Computed values

Compound  Space group  Method  Result
Cu₂CdSiSSe₃  Cm, #8  DFT (PBEsol)  lowest optical phonon at the zone centre (negative if imaginary) 46.42 cm⁻¹
TaRh₃B  Pm3̄m, #221  DFT (PBEsol)  lowest optical phonon at the zone centre (negative if imaginary) 58.15 cm⁻¹
FeCo2Al4  I4/mmm  MACE-MPA-0 (machine-learned potential)  lowest optical phonon at the zone centre (negative if imaginary) 88.41 cm⁻¹
Li3WO3H3  R3  DFT (PBEsol)  lowest optical phonon at the zone centre (negative if imaginary) 171.9 cm⁻¹; mean electronic relative permittivity 3.760; long-wavelength refractive index (mean over directions) 1.939; birefringence (extraordinary less ordinary index) -0.096
LuRuZn4  F-43m  hybrid DFT (HSE06)  lowest optical phonon at the zone centre (negative if imaginary) 94.99 cm⁻¹
Ce₂S₂Te  P3̄m1, #164  DFT (PBEsol)  lowest optical phonon at the zone centre (negative if imaginary) 77.29 cm⁻¹
Hf2PdAs4  P-4m2  PET-MAD-S 1.6 (machine-learned potential)  lowest optical phonon at the zone centre (negative if imaginary) 52.20 cm⁻¹
La2TaNbO8  P2  MACE-MPA-0 (machine-learned potential)  lowest optical phonon at the zone centre (negative if imaginary) 96.86 cm⁻¹